{"compound": "tetragonal BaAu₂GaGe", "space_group": "I-4m2", "method": "DFT (PBEsol)", "heat of formation [eV atom⁻¹]": -0.55}
{"compound": "orthorhombic RaBiO₂I", "space_group": "Cmcm", "method": "r2SCAN meta-GGA", "heat of formation [eV atom⁻¹]": -2.01}
{"compound": "trigonal Ba₃P₂S₈", "space_group": "P-3m1", "method": "DFT (PBEsol)", "heat of formation [eV atom⁻¹]": -1.31}
{"compound": "monoclinic Cu₂GaBSe₃S", "space_group": "Pm", "method": "r2SCAN meta-GGA", "heat of formation [eV atom⁻¹]": -0.38}
{"compound": "tetragonal ordered RuGe₀.₁₂₅Si₀.₈₇₅", "space_group": "P4/mmm", "method": "HSE06 hybrid DFT", "heat of formation [eV atom⁻¹]": -0.77}
{"compound": "monoclinic In₃SnBi", "space_group": "P2₁/m", "method": "DFT (PBEsol)", "heat of formation [eV atom⁻¹]": 0.00}
{"compound": "trigonal CsAgTeCl₆", "space_group": "P312", "method": "SevenNet-l3i5 (machine-learned potential)", "heat of formation [eV atom⁻¹]": -0.96}
{"compound": "tetragonal Sr₂AgGa", "space_group": "P4/mmm", "method": "PET-OMat-S (machine-learned potential)", "heat of formation [eV atom⁻¹]": -0.32}
{"compound": "monoclinic Pd₄CuSn", "space_group": "C2/m", "method": "DFT-LDA", "remark": "doubtful: it includes the strain energy of another functional's geometry", "heat of formation [eV atom⁻¹]": -0.30}
{"compound": "cubic Pd₂P", "space_group": "Fm-3m", "method": "vdW-DF3-opt2", "remark": "doubtful: it includes the strain energy of another functional's geometry", "heat of formation [eV atom⁻¹]": -0.38}
{"compound": "hexagonal Mg₂PtSn", "space_group": "P6₃/mmc", "method": "AM05", "heat of formation [eV atom⁻¹]": -0.52}
{"compound": "tetragonal Pt₈Sn", "space_group": "I4/mmm", "method": "mBEEF", "remark": "doubtful: it includes the strain energy of another functional's geometry", "heat of formation [eV atom⁻¹]": -0.16}
{"compound": "hexagonal Y₂Pt₃Al", "space_group": "P6₃/mmc", "method": "PET-OMAD-S (machine-learned potential)", "heat of formation [eV atom⁻¹]": -1.18}
{"compound": "tetragonal Nb₃Ru₄Cu", "space_group": "I4/mmm", "method": "N12", "remark": "doubtful: it includes the strain energy of another functional's geometry", "heat of formation [eV atom⁻¹]": -0.22}
{"compound": "monoclinic Ga₆Al₄AsN₃P₆", "space_group": "C2", "method": "DFT (PBEsol)", "heat of formation [eV atom⁻¹]": -0.46}
{"compound": "V2Ni3", "space_group": "Cmcm", "method": "MACE-MPA-0 (machine-learned potential)", "heat of formation [eV atom⁻¹]": -0.17}
{"compound": "monoclinic HfTaNiSi₂", "space_group": "C2/m", "method": "SOGGA", "remark": "doubtful: it includes the strain energy of another functional's geometry", "heat of formation [eV atom⁻¹]": -0.88}
{"compound": "Mg6LaCu2", "space_group": "P4/mmm", "method": "rMS-RPBEl", "remark": "doubtful: it includes the strain energy of another functional's geometry", "heat of formation [eV atom⁻¹]": -0.07}
{"compound": "ZrSnS3Se", "space_group": "Cm", "method": "r²SCAN+D3(BJ)", "heat of formation [eV atom⁻¹]": -1.11}
{"compound": "rhombohedral ordered Sn₀.₅Ge₀.₅Te", "space_group": "R3m", "method": "r²SCAN+rVV10", "heat of formation [eV atom⁻¹]": -0.11}
{"compound": "Y4NiPd3Si2", "space_group": "Cm", "method": "MS-B86bl", "remark": "doubtful: it includes the strain energy of another functional's geometry", "heat of formation [eV atom⁻¹]": -0.84}
{"compound": "tetragonal TiIrO₄", "space_group": "I4₁md", "method": "BLYP", "heat of formation [eV atom⁻¹]": -2.13}
{"compound": "MoB", "space_group": "Pnma", "method": "DFT (PBEsol)", "heat of formation [eV atom⁻¹]": -0.53, "observed": "MoB (phase not stated): formation enthalpy -21 kcal/mol (298 K)"}
{"compound": "rhombohedral V₂CAs₂", "space_group": "R-3m", "system": "2D sheet, number of layers: 1", "method": "r²SCAN+rVV10", "remark": "doubtful: it includes the strain energy of another functional's geometry", "heat of formation [eV atom⁻¹]": -0.40}